Computed values

Tb2InGe2 (space group No. 127) by r2SCAN -> real dielectric function ε1(633 nm) 0.85, imaginary dielectric function ε2(633 nm) 28